DFT results

At the DFT-r2SCAN level, Cs₂Li₃GaO₄ (space group Ibam) shows a volume of 15 Å³ per atom.